Simulation summary

We ran r2SCAN on an O atom (bonded to 1 In, 1 Ga and 2 Zn; to 1 In, 1 Ga and 1 Zn without the defect; 3.15 Å from the defect) at interstitial H (charge -1; as a hydroxyl; nearest metals Zn at 2.2 Å, Ga at 2.4 Å, Ga at 2.6 Å, In at 2.7 Å and Ga at 3.1 Å) in a-InGaZnO4 (remark: such values missed their lab check; a learned potential made the glass; the structure isn't a minimum in HSE06; metals trap two of the electrons, and in HSE06 such forms are almost never as stable as charge +1; includes a lasting rearrangement of the glass; the sign means little, as η is near 1) and found that its quadrupole coupling C_Q of ¹⁷O is -2.73 MHz and its field-gradient asymmetry η is 0.91.